{"compound": "B migration along the hcp Ru (11-22)[1-100] symmetric tilt GB", "method": "DFT (r2SCAN)", "remark": "this method missed its lab check", "segregation energy from the Ru lattice interior, most stable bulk site as reference (negative = stable segregation) [eV]": -1.52}
{"compound": "4H-SiC", "space_group": "P6_3mc", "system": "As–N complex (As_Si–N_i), 4H polytype, charge 0, C1 symmetry, local vibrational mode: the highest of 2, an asymmetric C-N-Si stretch", "method": "DFT (r2SCAN)", "ν_harm(¹⁵N) − ν_harm(¹⁴N) for isotopic substitution of the defect N [cm-1]": -28.0, "Δν_harm (¹²C→¹³C, one C at 1.42 Å from defect N) [cm-1]": -14.2}